First-principles data

r2SCAN+rVV10 predicts that a cubic Cr(100)/tetragonal AgInTe2(001) stack (remark: this method failed a lab check: work of separation) has a W_sep of 1.95 J/m^2. r2SCAN+rVV10 predicts that a tetragonal NbP(101)/cubic RbGeI3(100) stack, lattice match 3 (remark: this method failed a lab check: work of separation) has a W_sep of 1.16 J/m^2. r2SCAN+rVV10 predicts that P63/mmc CuAlO2(10-10) on P42/mnm TiO2(100) has a W_sep of 1.52 J/m^2, a shortest interfacial contact distance of 1.81 Å and a dipole-induced potential shift at the interface of -0.946 eV. r2SCAN+rVV10 predicts that a tetragonal In(101)/hexagonal V2GaC(10-10) stack, lattice match 4 has a W_sep of 1.57 J/m^2, a shortest interfacial contact distance of 2.40 Å and a ΔΦ (In relative to V2GaC) of -0.387 eV. r2SCAN+rVV10 gives Im-3m Na(110) on Cmc21 WP2(010) a W_sep of 1.26 J/m^2, a shortest interfacial contact distance of 2.77 Å and a ΔΦ (Na relative to WP2) of -2.15 eV. r2SCAN+rVV10 gives P63/mmc Ti3AlC2(0001) on I4/mcm Ni2B(110) a W_sep of 4.84 J/m^2, a shortest interfacial contact distance of 2.33 Å and a ΔΦ (Ti3AlC2 relative to Ni2B) of 0.00239 eV. r2SCAN+rVV10 gives F-43m BN(100) on Pa-3 RuSe2(100) a W_sep of 0.615 J/m^2, a shortest interfacial contact distance of 1.97 Å and a dipole-induced potential shift at the interface of 0.556 eV. r2SCAN+rVV10 predicts that an orthorhombic ZnAs(001)/tetragonal SnO2(101) stack has a W_sep of 1.07 J/m^2, a shortest interfacial contact distance of 1.82 Å and a dipole-induced potential shift at the interface of -0.802 eV. r2SCAN+rVV10 predicts that a rhombohedral PdCoO2(0001)/cubic Mo(111) stack, lattice match 3 has a W_sep of 5.08 J/m^2, a shortest interfacial contact distance of 2.39 Å and a ΔΦ (PdCoO2 relative to Mo) of 0.295 eV. r2SCAN+rVV10 gives an orthorhombic InBr(010)/tetragonal BaTiO3(100) stack, lattice match 2 a W_sep of 0.553 J/m^2, a shortest interfacial contact distance of 2.63 Å and a dipole-induced potential shift at the interface of -0.238 eV. r2SCAN+rVV10 predicts that Pm-3m SrTiO3(100) on P213 ZrOS(100), fit 2 has a W_sep of 2.30 J/m^2, a shortest interfacial contact distance of 1.92 Å and a dipole-induced potential shift at the interface of -0.398 eV. r2SCAN+rVV10 predicts that an orthorhombic TiGe2(111)/hexagonal NiAs(10-10) stack has a W_sep of 1.86 J/m^2, a shortest interfacial contact distance of 2.35 Å and a ΔΦ (TiGe2 relative to NiAs) of -0.600 eV. r2SCAN+rVV10 gives an orthorhombic BaCu2S2(001)/monoclinic Te2O5(10-1) stack, lattice match 2 a W_sep of 1.62 J/m^2, a shortest interfacial contact distance of 2.07 Å and a dipole-induced potential shift at the interface of -2.31 eV. r2SCAN+rVV10 gives a cubic TiN(100)/tetragonal NbTe4(100) stack a W_sep of 0.886 J/m^2, a shortest interfacial contact distance of 2.84 Å and a ΔΦ (TiN relative to NbTe4) of -2.03 eV. r2SCAN+rVV10 gives P4132 Ta3Al2C(100) on Fm-3m TiC(100) a W_sep of 3.77 J/m^2, a shortest interfacial contact distance of 1.42 Å and a ΔΦ (Ta3Al2C relative to TiC) of -0.281 eV. r2SCAN+rVV10 gives a cubic Pt(111)/TiSi2(111) (Fddd) stack, lattice match 3 a W_sep of 4.14 J/m^2, a shortest interfacial contact distance of 2.23 Å and a ΔΦ (Pt relative to TiSi2) of 1.31 eV. r2SCAN+rVV10 predicts that a rhombohedral Y2C(10-14)/rhombohedral Ga2O3(01-12) stack (remark: this method failed a lab check: work of separation) has a W_sep of 3.49 J/m^2. r2SCAN+rVV10 gives Fm-3m ZrO2(110) on F-43m GaSb(110) a W_sep of 0.896 J/m^2, a shortest interfacial contact distance of 1.85 Å and a dipole-induced potential shift at the interface of -1.72 eV. r2SCAN+rVV10 predicts that a cubic NbIr3(100)/hexagonal MgTe(11-20) stack (remark: this method failed a lab check: work of separation) has a W_sep of 2.55 J/m^2. r2SCAN+rVV10 gives a tetragonal TaRu(110)/cubic TiC(100) stack, lattice match 2 a W_sep of 3.63 J/m^2, a shortest interfacial contact distance of 2.21 Å and a ΔΦ (TaRu relative to TiC) of -0.0779 eV. r2SCAN+rVV10 gives Fm-3m TiN(100) on F-43m ErNiSb(110) (remark: this method failed a lab check: work of separation) a W_sep of 1.50 J/m^2. r2SCAN+rVV10 gives P-3m1 Ni2In3(0001) on Fd-3m Si(111) (remark: this method failed a lab check: work of separation) a W_sep of 2.30 J/m^2. r2SCAN+rVV10 gives Pnma YScO3(001) on Fm-3m NaCl(110), fit 3 a W_sep of 1.01 J/m^2, a shortest interfacial contact distance of 2.32 Å and a dipole-induced potential shift at the interface of 0.504 eV. r2SCAN+rVV10 gives a tetragonal Sn(100)/cubic LiGa(111) stack, lattice match 2 a W_sep of 1.10 J/m^2, a shortest interfacial contact distance of 2.74 Å and a ΔΦ (Sn relative to LiGa) of 1.16 eV. r2SCAN+rVV10 gives a cubic PtAl(100)/hexagonal ScB2(10-11) stack a W_sep of 2.67 J/m^2, a shortest interfacial contact distance of 2.20 Å and a ΔΦ (PtAl relative to ScB2) of 0.743 eV. r2SCAN+rVV10 gives a cubic NaCl(100)/orthorhombic Ca3Ti2O7(100) stack a W_sep of 0.988 J/m^2, a shortest interfacial contact distance of 2.34 Å and a dipole-induced potential shift at the interface of 0.871 eV. r2SCAN+rVV10 predicts that Fm-3m Pt(100) on P6/mmm VB2(10-11) has a W_sep of 4.34 J/m^2, a shortest interfacial contact distance of 2.04 Å and a ΔΦ (Pt relative to VB2) of 1.08 eV. r2SCAN+rVV10 gives a hexagonal Hf(10-11)/cubic RhSi(111) stack, lattice match 3 a W_sep of 4.94 J/m^2, a shortest interfacial contact distance of 2.55 Å and a ΔΦ (Hf relative to RhSi) of -0.661 eV. r2SCAN+rVV10 predicts that Ru(0001)/TiN(110) has a W_sep of 4.17 J/m^2, an adhesion work (no more than twice the surface energy of the metal) of 4.17 J/m^2, a contact angle of 73.4 degrees and a separation between the metal and substrate slabs of 2.00 Å. r2SCAN+rVV10 gives a monoclinic Y2MoO6(100)/orthorhombic PdS2(001) stack a W_sep of 0.420 J/m^2, a shortest interfacial contact distance of 2.83 Å and a dipole-induced potential shift at the interface of 0.238 eV. r2SCAN+rVV10 predicts that P63mc CdS(10-10) on P-421m BaTe3(100) has a W_sep of 0.314 J/m^2, a shortest interfacial contact distance of 2.79 Å and a dipole-induced potential shift at the interface of 0.273 eV. r2SCAN+rVV10 predicts that Fm-3m ZrO2(110) on Pnma SrV2O6(001), fit 2 has a W_sep of 1.34 J/m^2, a shortest interfacial contact distance of 1.96 Å and a dipole-induced potential shift at the interface of -1.32 eV.